Computed values

formula, method, remark, result
cubic CoSi2(110)/rhombohedral GeTe(11-20) stack, r²SCAN+rVV10, this method failed a lab check: work of separation, work of separation 1.40 J/m²
monoclinic NdPO4(001)/tetragonal LuVO4(100) stack, r²SCAN+rVV10, -, work of separation 1.49 J/m²; shortest distance across 2.23 Å; interface dipole -0.38 eV
Fm-3m VN(100) on P21/m Zn3Mo2O9(001), r²SCAN+rVV10, this method failed a lab check: work of separation, work of separation 1.25 J/m²
tetragonal Mo2B(101)/monoclinic Ta2O5(100) stack, r²SCAN+rVV10, this method failed a lab check: work of separation, work of separation 2.00 J/m²